Computed values

According to HSE06 with spin-orbit coupling, Cs2TlH2 (cesium thallium hydride) [R-3m] has an energy gap Eg from HSE06 with spin-orbit interaction of 0.89 eV and a HSE06 topologically non-trivial gap of 0.89 eV.
At the HSE06 with spin-orbit coupling level, Ca2Sc2Pb2O (calcium scandium lead oxide) [I4/mmm] shows an energy gap Eg from HSE06 with spin-orbit interaction of 0.00 eV.
According to HSE06 with spin-orbit coupling, SrPb2Sb2 [P-3m1] has an energy gap Eg from HSE06 with spin-orbit interaction of 0.11 eV, a signed inversion gap at the HSE06 level (positive if normal, negative if inverted) of -0.15 eV and a HSE06 topologically non-trivial gap of 0.11 eV.
At the HSE06 with spin-orbit coupling level, Bi2HgSn2F4 (bismuth mercury tin fluoride) [I4/mmm] shows an energy gap Eg from HSE06 with spin-orbit interaction of 0.00 eV and a HSE06 topologically non-trivial gap of 0.00 eV.
At the HSE06 with spin-orbit coupling level, the Sr-Th-Cu-Sn compound SrThCu2Sn2 [P-3m1] shows an energy gap Eg from HSE06 with spin-orbit interaction of 0.00 eV, a signed inversion gap at the HSE06 level (positive if normal, negative if inverted) of -0.30 eV and a HSE06 topologically non-trivial gap of 0.00 eV.
According to HSE06 with spin-orbit coupling, CsAg2As (cesium silver arsenide) [R-3m] has an energy gap Eg from HSE06 with spin-orbit interaction of 0.00 eV.
According to HSE06 with spin-orbit coupling, the Na-Sr-Bi compound NaSrBi [P63/mmc] has an energy gap Eg from HSE06 with spin-orbit interaction of 0.35 eV, a signed inversion gap at the HSE06 level (positive if normal, negative if inverted) of -0.67 eV and a HSE06 topologically non-trivial gap of 0.35 eV.
According to HSE06 with spin-orbit coupling, Ca2As (calcium arsenide) [I4/mmm] has an energy gap Eg from HSE06 with spin-orbit interaction of 0.41 eV, a signed inversion gap at the HSE06 level (positive if normal, negative if inverted) of 0.43 eV and a HSE06 topologically non-trivial gap of 0.00 eV.
At the HSE06 with spin-orbit coupling level, Ag3O (silver oxide) [P-31m] shows an energy gap Eg from HSE06 with spin-orbit interaction of 0.04 eV, a signed inversion gap at the HSE06 level (positive if normal, negative if inverted) of 0.58 eV and a HSE06 topologically non-trivial gap of 0.00 eV.
According to HSE06 with spin-orbit coupling, Sr2PbLaI3 (strontium lead lanthanum iodide) [P4/mmm] has an energy gap Eg from HSE06 with spin-orbit interaction of 0.00 eV and a HSE06 topologically non-trivial gap of 0.00 eV.
At the HSE06 with spin-orbit coupling level, Li2BaBi2S2 (lithium barium bismuth sulfide) [R-3m] shows an energy gap Eg from HSE06 with spin-orbit interaction of 0.49 eV and a HSE06 topologically non-trivial gap of 0.49 eV.
According to HSE06 with spin-orbit coupling, Bi4TeS2 [R-3m] has an energy gap Eg from HSE06 with spin-orbit interaction of 0.00 eV.
According to HSE06 with spin-orbit coupling, thallium antimony telluride [R-3m] has an energy gap Eg from HSE06 with spin-orbit interaction of 0.00 eV and a signed inversion gap at the HSE06 level (positive if normal, negative if inverted) of -0.01 eV.
At the HSE06 with spin-orbit coupling level, Na2Hf2CBi2 [I4/mmm] shows an energy gap Eg from HSE06 with spin-orbit interaction of 0.00 eV.